* MnNaCsCl₄Br₂ (space group No. 119): PBEsol+U theoretical band gap 0.22 eV
* Al₃Co₂W₃ (space group No. 189), +1.2% biaxial strain parallel to (112̄0): DFT (PBEsol) theoretical band gap 0.00 eV